optB88-vdW//rev-vdW-DF2 run on CH₃CH₂I* → CH₂CH₂I* + H* on acac-precovered Ru(0001) (2.5 acac/nm²), 1.59 nm² cell, acac: acetylacetonate (remark: the same calculation in rev-vdW-DF2 missed its lab check on clean surfaces' barriers; the barrier may be too high, as the path starts above the reactants' lowest state) finished: E_a from the adsorbed reactant = 1.96 eV, energy of the activated complex relative to the reactant in the gas phase = 0.45 eV
rev-vdW-DF2 run on the reaction CH3CH2I* → C2H5* + I* on Rh(111) precovered with 9.9 F per nm², 1.01 nm² cell (remark: this method missed its lab check on clean surfaces' barriers) finished: E_a from the adsorbed reactant = 0.44 eV, reverse activation energy relative to the separately adsorbed products = 0.96 eV, change in transition-state energy from the clean surface, with both energies relative to the gas = -0.31 eV